DFT results

When SrYScTe4 [P2/m] is calculated with HSE06+SOC, the intrinsic conductivity per unit relaxation time (σ/τ) along the best-conducting principal axis at T = 600 K is 0.0045 ×10¹⁸ per Ω m s, the intrinsic conductivity per unit relaxation time (σ/τ) along the best-conducting principal axis at T = 900 K is 0.089 ×10¹⁸ per Ω m s, the relaxation-time-normalized conductivity at 600 K (undoped, second-highest principal value) is 0.0037 ×10¹⁸ per Ω m s, the relaxation-time-normalized conductivity at 900 K (undoped, second-highest principal value) is 0.073 ×10¹⁸ per Ω m s, the smallest principal value of intrinsic σ/τ at 600 K is 0.0015 ×10¹⁸ per Ω m s and the smallest principal value of intrinsic σ/τ at 900 K is 0.032 ×10¹⁸ per Ω m s.
We ran DFT-r2SCAN on Cu2Al2SeS3 [C2] (for T = 300 K) and found that its cubic force at classical thermal amplitudes (% of harmonic) is 19, its percent of heat-carrying phonon scattering due to four-phonon processes is 12 and its percentage contribution of tunneling to thermal conductivity is 2.
We ran HSE06+SOC on positive charge carriers (holes) in strontium zinc tungstate [P21/c] and found that its S (900 K, doping 1e+18 cm⁻³) is 834 μV K⁻¹, its S (900 K, doping 1e+19 cm⁻³) is 635 μV K⁻¹, its S (900 K, doping 1e+20 cm⁻³) is 437 μV K⁻¹ and its S (900 K, doping 1e+21 cm⁻³) is 243 μV K⁻¹.
We ran r2SCAN+rVV10 on CsAuPSeS2 [C2/m] and found that its vibrational Helmholtz free energy at 50 K is 35 meV per atom, its vibrational Helmholtz free energy at 100 K is 29 meV per atom, its vibrational Helmholtz free energy at 200 K is 4 meV per atom, its vibrational Helmholtz free energy at 298 K is -30 meV per atom, its vibrational Helmholtz free energy at 600 K is -175 meV per atom and its vibrational Helmholtz free energy at 1000 K is -427 meV per atom.
We ran HSE06+SOC on electrons in the conduction band of Sr2TaN3 [C2/c] and found that its S (300 K, doping 1e+18 cm⁻³) is -642 μV K⁻¹, its S (300 K, doping 1e+19 cm⁻³) is -444 μV K⁻¹, its S (300 K, doping 1e+20 cm⁻³) is -252 μV K⁻¹ and its S (300 K, doping 1e+21 cm⁻³) is -82 μV K⁻¹.
We ran r2SCAN+rVV10 on Cd2Sn2As3P [C2] and found that its centroid of the Cd-projected phonon DOS is 99 1/cm, its centroid of the Sn-projected phonon DOS is 134 1/cm, its centroid of the As-projected phonon DOS is 170 1/cm and its centroid of the P-projected phonon DOS is 280 1/cm.
When Y3HfN4 [Cmmm] is calculated with DFT-r2SCAN, the cell volume per atom is 13.7 A^3/atom.
We ran HSE06+SOC on positive charge carriers (holes) in BaHgS2 [Pmc21] and found that its maximum S²σ/τ at room temperature is 5.3 ×10¹⁰ W/(m K² s), its maximum S²σ/τ at 600 K is 14 ×10¹⁰ W/(m K² s) and its maximum S²σ/τ at 900 K is 22 ×10¹⁰ W/(m K² s).
When zinc fluorotitanate [R-3] is calculated with DFT-r2SCAN, the Tr(ε∞)/3 is 2.50, the mean static relative permittivity εs is 8.2, the mean energy ⟨ħω⟩ of the polar phonon modes is 60 meV and the average phonon energy is 37 meV.
When positive charge carriers (holes) in CoSc7Cl12 [R-3] is calculated with r2SCAN+SOC (remark: The undoped crystal's own electrons and holes change the coefficient by 10 μV/K or more up to 10¹⁹ per cm³ at 300 K, up to 10²¹ at 600 K and up to 10²¹ at 900 K, and the second set's often at heavier doping and lower temperature too. Those values hang on the gap, and on giving electrons and holes the same relaxation time. r2SCAN usually makes a gap too narrow. HSE06 gives these bands a gap of 0.65 eV), the S (900 K, doping 1e+18 cm⁻³) is 162 μV K⁻¹, the S (900 K, doping 1e+19 cm⁻³) is 162 μV K⁻¹, the S (900 K, doping 1e+20 cm⁻³) is 164 μV K⁻¹ and the S (900 K, doping 1e+21 cm⁻³) is 155 μV K⁻¹.
When Mg3Nb6O11 [P-3m1] (for T = 600 K) is calculated with DFT-r2SCAN, the frequency ω at which the normalized cumulative κL reaches 50% is 80 1/cm and the frequency ω at which the normalized cumulative κL reaches 90% is 216 1/cm.
When AgHg2BSe4 [I-4] is calculated with HSE06+SOC, the intrinsic carrier concentration at room temperature is 1.8e+13 cm⁻³, the intrinsic carrier concentration at 600 K is 2.6e+16 cm⁻³ and the intrinsic carrier concentration at 900 K is 4.6e+17 cm⁻³.